DFT results

compound & space group & case & theory & remark & result \\
\hline
Ru2NiCu5 & No. 156 & - & r2SCAN meta-GGA & - & DOS within ~0.2 eV of EF 0.774 states/eV per atom; GH 70.47 GPa; E_Hill 189.3 GPa; second-order elastic constant C11 318.9 GPa; second-order elastic constant C12 184.3 GPa; second-order elastic constant C13 120.9 GPa \\
Ti2MoGa2 & No. 127 & - & r2SCAN meta-GGA & - & DOS within ~0.2 eV of EF 0.608 states/eV per atom \\
Ti3Mo2 & - & (0001) surface slab, about 9 Å thick ({111} on the underlying cubic axes), with Nb for the outermost Ti & r2SCAN meta-GGA & - & DOS within ~0.2 eV of EF 1.212 states/eV per atom \\
TaCo3(1 0 0) surface & No. 139 & 7.2 Å film & r2SCAN meta-GGA & - & DOS within ~0.2 eV of EF 0.766 states/eV per atom; spin polarization ratio near the Fermi energy -37.00 %; largest single-site spin moment (m_max) 1.948 μ_B \\
Mg4PtPdGe2 & - & (11-20) surface slab, about 9 Å thick & MGGAC & - & DOS within ~0.2 eV of EF 0.200 states/eV per atom \\
Heusler ThAu2In(1 1 0) surface & - & 12.5 Å film & r2SCAN meta-GGA & - & DOS within ~0.2 eV of EF 0.548 states/eV per atom \\
Ta6Cr5Mn(0 0 1) surface & No. 71 & 19.4 Å film & HSE06 hybrid DFT & - & DOS within ~0.2 eV of EF 0.766 states/eV per atom \\
HfPd2In & P4/mmm & - & DFT (PBEsol) & - & DOS within ~0.2 eV of EF 0.505 states/eV per atom; ⟨vF⟩ 4.222 10⁵ m/s \\
CoAu3Al6(11-20) surface & No. 156 & 8.5 Å film & r2SCAN meta-GGA & - & DOS within ~0.2 eV of EF 0.289 states/eV per atom \\
V2MoCr & Fm-3m & (110) surface, 6.3 Å film & r2SCAN+rVV10 & - & DOS within ~0.2 eV of EF 1.201 states/eV per atom \\
YbAl2Si2(11-20) surface & No. 164 & 16.5 Å film & r2SCAN+SOC & doubtful & DOS within ~0.2 eV of EF 2.821 states/eV per atom \\
MgSc2Hf(10-10) surface & No. 166 & 3.7 Å film & HSE06 hybrid DFT & doubtful: a label or description may not fit the structure that was computed & DOS within ~0.2 eV of EF 1.382 states/eV per atom \\
beta1-Ni3Si & - & - & r2SCAN meta-GGA & - & DOS within ~0.2 eV of EF 0.546 states/eV per atom; ⟨vF⟩ 1.582 10⁵ m/s \\
Sc2FeAl4Ge2 & No. 139 & - & DFT (PBEsol) & - & DOS within ~0.2 eV of EF 0.449 states/eV per atom; GH 58.87 GPa; E_Hill 148.1 GPa; second-order elastic constant C11 179.1 GPa; second-order elastic constant C12 61.91 GPa; second-order elastic constant C13 58.42 GPa \\
SrPdZnSn2 & P4/nmm & - & rev-vdW-DF2 & - & DOS within ~0.2 eV of EF 0.406 states/eV per atom \\
ZrTaC2 & C2/m & (010) surface, 6.4 Å film & BLYP & - & DOS within ~0.2 eV of EF 0.527 states/eV per atom \\
Ti2Mo & No. 139 & - & HSE06 hybrid DFT & - & DOS within ~0.2 eV of EF 1.103 states/eV per atom; ⟨vF⟩ 3.548 10⁵ m/s \\
Mg3RhCu2(10-10) surface & No. 164 & 3.8 Å film & DFT (PBEsol) & - & DOS within ~0.2 eV of EF 0.525 states/eV per atom \\
Y3PtIn3Sn2 & P-62m & (10-10) surface, 19.5 Å film & HSE12s & - & DOS within ~0.2 eV of EF 0.344 states/eV per atom \\
CoZnSn(1 0 0) surface & No. 40 & 10.3 Å film & TM & - & DOS within ~0.2 eV of EF 0.663 states/eV per atom \\
Hf4ZrC5(1 1 0) surface & No. 87 & 5.2 Å film & DFT (PBEsol) & - & DOS within ~0.2 eV of EF 0.155 states/eV per atom \\
Nb3IrPt2 & P4/mmm & (110) surface, 6.0 Å film & HISS & - & DOS within ~0.2 eV of EF 0.859 states/eV per atom \\
LaCo2Ga5 & No. 71 & - & DFT-LDA & - & DOS within ~0.2 eV of EF 0.534 states/eV per atom \\
Ir2Ni8Zn & C2/m & (100) surface, 12.2 Å film & BEEF-vdW & - & DOS within ~0.2 eV of EF 1.463 states/eV per atom; spin polarization ratio near the Fermi energy -35.79 %; largest single-site spin moment (m_max) 1.030 μ_B \\
BaPd2Ge(11-20) surface & No. 194 & 10.9 Å film & vdW-DF3-opt1 & doubtful & DOS within ~0.2 eV of EF 0.678 states/eV per atom \\
MnNiN2(1 1 0) surface & No. 122 & 7.5 Å film & DFT (PBEsol) & - & DOS within ~0.2 eV of EF 0.641 states/eV per atom \\
MnCoGe & Pnma & (001) surface, 14.0 Å film & HSE06 hybrid DFT & - & DOS within ~0.2 eV of EF 0.228 states/eV per atom; spin polarization ratio near the Fermi energy 22.22 %; largest single-site spin moment (m_max) 3.907 μ_B \\
La3W2N6 & I4/mmm & (101) surface, 7.8 Å film & HSE06 hybrid DFT & - & DOS within ~0.2 eV of EF 0.195 states/eV per atom \\
Sc4FeAl3(1 1 0) surface & No. 123 & 11.3 Å film & HSE06 hybrid DFT & - & DOS within ~0.2 eV of EF 0.485 states/eV per atom \\
BaCo2N2 & I4/mcm & - & r2SCAN meta-GGA & - & DOS within ~0.2 eV of EF 0.189 states/eV per atom \\
CaNi2P4(0 1 0) surface & No. 70 & 6.9 Å film & DFT (PBEsol) & - & DOS within ~0.2 eV of EF 0.384 states/eV per atom \\
Hf5Mn4Ga(1 1 0) surface & No. 123 & 6.7 Å film & HISS & - & DOS within ~0.2 eV of EF 0.491 states/eV per atom; spin polarization ratio near the Fermi energy -9.59 %; largest single-site spin moment (m_max) 4.122 μ_B \\